1. PbSnSeTe (space group No. 5): SCAN energy of mixing ΔE_mix (reference states: Pb2SeTe and Sn2SeTe, both in space group Pmm2) 0.769 meV per atom
2. Pb3SnSe2Te2 (space group No. 42): WC energy of mixing ΔE_mix (reference states: Pb2SeTe and Sn2SeTe, both in space group Pmm2) 3.922 meV per atom